Task: estimate the DFT (r2SCAN) result for a near-interface O vacancy in SiO2/4H-SiC(1-100) (2.6 Å into the amorphous SiO2 from interface 2, at a site bonded to 2 Si) (remark: one site in one model; shallow levels aren't counted).
Answer: stable charge state across the 4H-SiC band gap 0.00 e